r²SCAN run on trigonal Nb-Co-Pt compound Nb2Co4Pt3 (space group P-3m1) (remark: doubtful: the cell is unstable against strain in DFT) finished: elastic constant C44 = 57.31 GPa, Poisson's ratio (Hill average) = 0.378, longitudinal speed of sound in a polycrystal = 4.726 km/s, transverse speed of sound in a polycrystal = 2.092 km/s, elastic Debye temperature = 291.0 K